{"formula": "trigonal Ce₃BiTe₂", "sg": "No. 164", "xc": "r2SCAN+rVV10", "ΔHf [eV/atom]": -1.51}
{"formula": "sulphotsumoite (Bi₃Te₂S)", "xc": "r2SCAN+rVV10", "ΔHf [eV/atom]": -0.23}
{"formula": "monoclinic PbNi₇Al₁₆O₃₂", "sg": "No. 8", "xc": "r2SCAN+U", "ΔHf [eV/atom]": -2.70}
{"formula": "tetragonal NbGeSb", "sg": "No. 129", "xc": "r2SCAN+rVV10", "ΔHf [eV/atom]": -0.41}
{"formula": "CsB3O5", "sg": "P212121", "xc": "r²SCAN", "ΔHf [eV/atom]": -2.59}
{"formula": "monoclinic La₂₄ZrTi₁₁O₆₀", "sg": "No. 6", "xc": "r²SCAN", "ΔHf [eV/atom]": -3.68}
{"formula": "triclinic TlSnS₃", "sg": "No. 2", "xc": "r2SCAN+rVV10", "ΔHf [eV/atom]": -0.44}
{"formula": "La3Ni3Bi", "sg": "P63/m", "xc": "r2SCAN+rVV10", "ΔHf [eV/atom]": -0.55}
{"formula": "S", "sg": "P3221", "experiment": "S (monoclinic, P21/c): formation enthalpy 0.3 kJ/mol (relative to orthorhombic S)", "xc": "r2SCAN+rVV10", "ΔHf [eV/atom]": 0.02}
{"formula": "cubic Lu₂AuZn", "sg": "No. 225", "xc": "r²SCAN", "ΔHf [eV/atom]": -0.65}
{"formula": "tetragonal Tb₂MgGa₂", "sg": "No. 127", "xc": "r²SCAN", "ΔHf [eV/atom]": -0.63}
{"formula": "Na3Sr3GaP4", "sg": "P63mc", "xc": "r²SCAN", "ΔHf [eV/atom]": -0.96}
{"formula": "cubic Fe₉Co₇", "sg": "No. 221", "xc": "r²SCAN", "ΔHf [eV/atom]": -0.20}
{"formula": "orthorhombic LiCd₂GaS₄", "sg": "No. 31", "xc": "r²SCAN", "ΔHf [eV/atom]": -1.00}
{"formula": "BaAg2F4", "sg": "Pnma", "xc": "r²SCAN", "ΔHf [eV/atom]": -2.38}
{"formula": "Zn3Sb2O8", "sg": "C2/c", "xc": "r²SCAN", "ΔHf [eV/atom]": -1.61}
{"formula": "triclinic Bi₄Nb₂O₁₁", "sg": "No. 2", "xc": "r²SCAN", "ΔHf [eV/atom]": -2.01}
{"formula": "hexagonal Sr₃GaN₃", "sg": "No. 176", "xc": "r²SCAN", "ΔHf [eV/atom]": -0.81}
{"formula": "orthorhombic Ti₂SnO₅", "sg": "No. 59", "xc": "r²SCAN", "ΔHf [eV/atom]": -2.72}
{"formula": "Ga4GeSb2Se", "sg": "I-4", "xc": "r2SCAN+rVV10", "ΔHf [eV/atom]": -0.26}
{"formula": "Pr2Ti2O7", "sg": "P21", "xc": "HSE", "ΔHf [eV/atom]": -3.42}
{"formula": "rhombohedral CaZrP₂", "sg": "No. 166", "xc": "r²SCAN", "ΔHf [eV/atom]": -1.48}
{"formula": "monoclinic Cu₂In₂Se₃S", "sg": "No. 5", "xc": "r²SCAN", "ΔHf [eV/atom]": -0.58}
{"formula": "orthorhombic Cs₂PbTe₃", "sg": "No. 62", "xc": "r2SCAN+rVV10", "ΔHf [eV/atom]": -0.85}
{"formula": "monoclinic NaCu(SO₄)F", "sg": "No. 15", "xc": "r2SCAN+U", "ΔHf [eV/atom]": -1.77}
{"formula": "tetragonal Fe₆AlGe", "sg": "No. 123", "xc": "r²SCAN", "ΔHf [eV/atom]": -0.10}
{"formula": "trigonal Ta₄CN", "sg": "No. 164", "xc": "r²SCAN", "ΔHf [eV/atom]": -0.81}
{"formula": "hexagonal CaPd₂Au₃", "sg": "No. 191", "xc": "r²SCAN", "ΔHf [eV/atom]": -0.50}
{"formula": "tetragonal Li₂SrSiS₄", "sg": "No. 121", "xc": "r²SCAN", "ΔHf [eV/atom]": -1.58}
{"formula": "PbZr4S8", "sg": "R-3m", "xc": "r2SCAN+rVV10", "ΔHf [eV/atom]": -1.63}
{"formula": "Dy2Mn3Si5", "sg": "P4/mnc", "xc": "r²SCAN", "ΔHf [eV/atom]": -0.60}
{"formula": "tetragonal Pd₂AuGa", "sg": "No. 139", "xc": "r2SCAN+rVV10", "ΔHf [eV/atom]": -0.42}